Simulation summary

Task: estimate the DFT-r2SCAN result for ZrRuIrSi2 (I-4m2).
Answer: resistivity from phonons at 300 K (in the basal plane) 32.50 μΩ cm, resistivity from phonons at 300 K (along c) 15.34 μΩ cm, electron-phonon coupling constant λ 0.433 and electrons' mean free path at 300 K 6.321 nm

Q: What does DFT-r2SCAN give for Rh3Sn (P63/mmc)?
A: The resistivity from phonons at 300 K (in the basal plane) is 43.30 μΩ cm, the resistivity from phonons at 300 K (along c) is 20.99 μΩ cm, the electron-phonon coupling constant λ is 0.561 and the electrons' mean free path at 300 K is 4.339 nm.

Task: estimate the DFT-PBEsol result for rhombohedral Ni3Se2 (R32).
Answer: resistivity from phonons at 300 K (in the basal plane) 14.28 μΩ cm, resistivity from phonons at 300 K (along c) 15.69 μΩ cm, electron-phonon coupling constant λ 0.136 and electrons' mean free path at 300 K 13.39 nm

Q: What does DFT-r2SCAN give for the Ta-W-Co compound TaWCo6 (P4/mmm)?
A: The resistivity from phonons at 300 K (in the basal plane) is 13.49 μΩ cm, the resistivity from phonons at 300 K (along c) is 14.75 μΩ cm, the electron-phonon coupling constant λ is 0.195 and the electrons' mean free path at 300 K is 10.85 nm.

Q: What does DFT-PBEsol give for the V-W compound VW (P-3m1) ((3,3) superlattice)?
A: The resistivity from phonons at 300 K (in the basal plane) is 7.560 μΩ cm, the resistivity from phonons at 300 K (along c) is 9.281 μΩ cm, the electron-phonon coupling constant λ is 0.358 and the electrons' mean free path at 300 K is 9.036 nm.

Task: estimate the DFT-r2SCAN result for ZrPd2Zn (I4/mmm).
Answer: resistivity from phonons at 300 K (in the basal plane) 32.33 μΩ cm, resistivity from phonons at 300 K (along c) 43.60 μΩ cm, electron-phonon coupling constant λ 0.339 and electrons' mean free path at 300 K 22.40 nm

Q: What does DFT-r2SCAN give for the Zr-Rh-Ga compound Zr4RhGa (I422)?
A: The resistivity from phonons at 300 K (in the basal plane) is 136.0 μΩ cm, the resistivity from phonons at 300 K (along c) is 38.23 μΩ cm, the electron-phonon coupling constant λ is 0.604 and the electrons' mean free path at 300 K is 2.489 nm.

Q: What does DFT-r2SCAN give for LaIrPt (P-6m2) (remark: doubtful)?
A: The resistivity from phonons at 300 K (in the basal plane) is 43.48 μΩ cm, the resistivity from phonons at 300 K (along c) is 26.02 μΩ cm, the electron-phonon coupling constant λ is 0.110 and the electrons' mean free path at 300 K is 46.61 nm.

Q: What does DFT-r2SCAN give for ZrTiNSe (R3m)?
A: The resistivity from phonons at 300 K (in the basal plane) is 36.79 μΩ cm, the resistivity from phonons at 300 K (along c) is 43.27 μΩ cm, the electron-phonon coupling constant λ is 0.664 and the electrons' mean free path at 300 K is 3.412 nm.

Task: estimate the DFT-r2SCAN result for BaLaPd2As2 (barium lanthanum palladium arsenide) (P-3m1).
Answer: resistivity from phonons at 300 K (in the basal plane) 17.18 μΩ cm, resistivity from phonons at 300 K (along c) 1060 μΩ cm, electron-phonon coupling constant λ 0.268 and electrons' mean free path at 300 K 11.79 nm

Q: What does DFT-r2SCAN give for Hf2NbMo3 (R-3m)?
A: The resistivity from phonons at 300 K (in the basal plane) is 14.06 μΩ cm, the resistivity from phonons at 300 K (along c) is 16.62 μΩ cm, the electron-phonon coupling constant λ is 0.294 and the electrons' mean free path at 300 K is 9.585 nm.

Q: What does DFT-r2SCAN give for MgTiRu2 (P4/mmm)?
A: The resistivity from phonons at 300 K (in the basal plane) is 14.53 μΩ cm, the resistivity from phonons at 300 K (along c) is 18.59 μΩ cm, the electron-phonon coupling constant λ is 0.530 and the electrons' mean free path at 300 K is 5.376 nm.